r2SCAN shifted to the HSE06 gap predicts that TlPdTc2O8 [P-1] has a calculated E_onset − Eg of 0.01 eV, an optical absorption edge at 10 μm⁻¹ (direct transitions only) of 1.37 eV, an absorption coefficient at 589 nm from direct transitions of 23 per μm and an ideal solar cell efficiency for a 0.5 μm thick absorber with direct absorption only of 33.4 %.